formula & symmetry & method & result \\
\hline
Ni3ZnB & P63/mmc & DFT-r2SCAN & cell volume per atom 10 A^3/atom \\
NiPt$_{12}$O$_{16}$ & P-1 & r2SCAN+U & magnetic polarization J 0.068 T; spin polarization at the Fermi level -2 % \\
ThNiSi$_3$ & Cmmm & DFT-r2SCAN & number of electrons in occupied 6d states per Th atom 3.1; band center ε_6d − E$_F$ of occupied Th states -3.42 eV; number of electrons in occupied 5f states per Th atom 0.6; band center ε_5f − E$_F$ of occupied Th states -2.27 eV; number of electrons in occupied 3d states per Ni atom 8.9; band center ε_3d − E$_F$ of occupied Ni states -2.99 eV \\
Sc$_3$Au$_2$Al$_3$ & P-62m & DFT-r2SCAN & interband imaginary permittivity ε″ at 3 eV 10; interband imaginary permittivity ε″ at 5 eV 8.1 \\
LiMn$_3$Br$_8$ & R-3m & r2SCAN+U+rVV10 & average QTAIM charge of Li 0.90 e; average QTAIM charge of Mn 1.38 e; average QTAIM charge of Br -0.63 e \\
MgTi$_2$Co$_3$ & P4/mmm & DFT-r2SCAN & local magnetic moment on Mg -0.08 μ_B; local magnetic moment on Ti -0.42 μ_B \\
FePdPtAu & P4mm & DFT-r2SCAN & formation energy from the elements -0.2 eV atom⁻¹ \\
Rb$_2$PdBr$_3$F & Amm2 & r2SCAN + SOC & r2SCAN E$_g$ w/ SOC 1.34 eV \\